Q: What does HISS+SOC give for Mg2Cd3STe4 (Cm)?
A: The theoretical smallest direct gap is 2.157 eV.

Q: What does EAM (force field) give for AlPt13Pd2 (P4/mmm) (far pair)?
A: The interaction energy of the pair (negative for attraction) is 0.016 eV.

Task: estimate the DFT (r2SCAN) result for a neutral vacant O site (Va_{O}) (site 3 of 8) in ordered Mg0.375Zn0.625O (Pm) (32-atom cell, from the pure elements).
Answer: formation energy 5.90 eV

Q: What does DFT (r2SCAN) give for BaAg2Al2 (100) (I4/mmm) (4.4 Å film)?
A: The work function is 2.84 eV.